[DFT (r2SCAN)] tetragonal Ca4ZnO5 (calcium zinc oxide) (space group I4), +1.8% shear strain between [001] and [110]: lowest optical phonon at the zone centre (negative if imaginary) = 102.1 cm⁻¹
[r2SCAN+D3(BJ)] rhombohedral BiPSe3 (space group R3m), at 3 GPa: lowest optical phonon at the zone centre (negative if imaginary) = -71.68 cm⁻¹
[DFT (r2SCAN)] orthorhombic PtO2F (space group C2221): lowest optical phonon at the zone centre (negative if imaginary) = 72.62 cm⁻¹
[DFT (r2SCAN)] rhombohedral Be2CdZn2S5 (beryllium cadmium zinc sulfide) (space group R3m): lowest optical phonon at the zone centre (negative if imaginary) = 42.75 cm⁻¹, mean electronic relative permittivity = 5.293, long-wavelength refractive index (mean over directions) = 2.301, birefringence (extraordinary less ordinary index) = 0.065
[DFT (PBEsol)] rhombohedral CdGa4P4Te (space group R3m): lowest optical phonon at the zone centre (negative if imaginary) = 21.19 cm⁻¹
[hybrid DFT (HSE06)] orthorhombic Fe-Pd compound Fe2Pd (space group Cmmm) (remark: doubtful: the run may have ended in a false, metastable or unconverged electronic or spin state): lowest optical phonon at the zone centre (negative if imaginary) = -487.2 cm⁻¹
[DFT (r2SCAN)] tetragonal Al4CN2O (space group I-42m), at 3 GPa: lowest optical phonon at the zone centre (negative if imaginary) = 319.4 cm⁻¹, mean lattice thermal conductivity at 300 K = 106.8 W/(m K), lattice thermal conductivity across the c axis at 300 K = 107.8 W/(m K), lattice thermal conductivity along the c axis at 300 K = 104.8 W/(m K), mean lattice thermal conductivity at 300 K with a single isotope of each element = 107.0 W/(m K)
[GFN1-xTB (tight binding)] InGa5As6 (space group P31m), +3% uniaxial strain along [11-20], other dimensions held: lowest optical phonon at the zone centre (negative if imaginary) = 42.74 cm⁻¹